DFT results

Within r²SCAN, a neutral Ta vacancy in MgTaIr2 in P4/mmm (32-atom cell) is found to have a mean outward shift of the defect site's first shell of neighbours of -0.073 Å and a largest shift of a host atom of 0.269 Å. Within r²SCAN, a neutral nickel vacancy (V_{Ni}) (next to 3 In, 5 Ni and 3 Sn) in In₂Ni₆SbSn in P6̄m2 (30-atom cell) is found to have a mean outward shift of the defect site's first shell of neighbours of 0.023 Å and a largest shift of a host atom of 0.128 Å.